Simulation summary

Within GFN1-xTB (tight binding), Al2PAs in P3m1 is found to have an elastic modulus C44 of 27.03 GPa, a ν (Hill average) of 0.293, a hardness (Vickers, empirical estimate) of 4.979 GPa, a polycrystalline longitudinal sound velocity of 6.031 km s⁻¹, a speed of sound (shear waves, polycrystal) of 3.264 km s⁻¹ and a Debye characteristic temperature from elastic data of 390.4 K.

Within rigid-ion Morse (force field), Ca2ZrTiO6 in P4/mmm is found to have an elastic modulus C44 of 79.65 GPa, a ν (Hill average) of 0.264, a polycrystalline longitudinal sound velocity of 8.801 km s⁻¹, a speed of sound (shear waves, polycrystal) of 4.987 km s⁻¹ and a Debye characteristic temperature from elastic data of 705.0 K.

YIn2GaO6 in R3 was studied in MACE-MPA-0+D3(BJ) (machine-learned potential), where its elastic modulus C44 equals 59.35 GPa, its ν (Hill average) equals 0.326, its polycrystalline longitudinal sound velocity equals 6.042 km s⁻¹, its speed of sound (shear waves, polycrystal) equals 3.069 km s⁻¹ and its Debye characteristic temperature from elastic data equals 441.2 K.

Within LDA, Ba2GaSbO6 in P4/mmm is found to have an elastic modulus C44 of 113.8 GPa, a ν (Hill average) of 0.219, a polycrystalline longitudinal sound velocity of 6.490 km s⁻¹, a speed of sound (shear waves, polycrystal) of 3.893 km s⁻¹ and a Debye characteristic temperature from elastic data of 545.4 K.

zinc silicon nitride (ZnSiN2) in R3m was studied in PET-OMAD-S+D3(BJ) (machine-learned potential), where its elastic modulus C44 equals 75.03 GPa.

Within PBEsol, YPb3 in Pm-3m is found to have an elastic modulus C44 of 23.00 GPa, a ν (Hill average) of 0.399, a polycrystalline longitudinal sound velocity of 2.621 km s⁻¹, a speed of sound (shear waves, polycrystal) of 1.075 km s⁻¹ and a Debye characteristic temperature from elastic data of 119.6 K.

Within PBE+D3(BJ), ZrSnSe4 in P-3m1 is found to have an elastic modulus C44 of 10.81 GPa.

MoRu2Al in Fm-3m (same cell size and shape as MoCo2Al) was studied in LDA, where its elastic modulus C44 equals 196.8 GPa, its ν (Hill average) equals 0.343, its polycrystalline longitudinal sound velocity equals 7.905 km s⁻¹, its speed of sound (shear waves, polycrystal) equals 3.865 km s⁻¹ and its Debye characteristic temperature from elastic data equals 565.6 K.

Within PET-OMat-S (machine-learned potential), HgAsSe2 in R-3m is found to have an elastic modulus C44 of 5.69 GPa, a ν (Hill average) of 0.395, a polycrystalline longitudinal sound velocity of 3.010 km s⁻¹, a speed of sound (shear waves, polycrystal) of 1.255 km s⁻¹ and a Debye characteristic temperature from elastic data of 146.8 K.

Within PET-OMAD-S+D3(BJ) (machine-learned potential), ScGaN2 in R-3m is found to have an elastic modulus C44 of 86.95 GPa, a ν (Hill average) of 0.291, a polycrystalline longitudinal sound velocity of 7.912 km s⁻¹, a speed of sound (shear waves, polycrystal) of 4.295 km s⁻¹ and a Debye characteristic temperature from elastic data of 661.1 K.

Within MACE-MPA-0+D3(BJ) (machine-learned potential), Ga4TeSe2S in P3m1 is found to have an elastic modulus C44 of 9.89 GPa and a ν (Hill average) of 0.270.

In3ScN4 in P3m1 was studied in SevenNet-l3i5 (machine-learned potential), where its elastic modulus C44 equals 43.08 GPa, its ν (Hill average) equals 0.334, its polycrystalline longitudinal sound velocity equals 5.607 km s⁻¹, its speed of sound (shear waves, polycrystal) equals 2.800 km s⁻¹ and its Debye characteristic temperature from elastic data equals 373.6 K.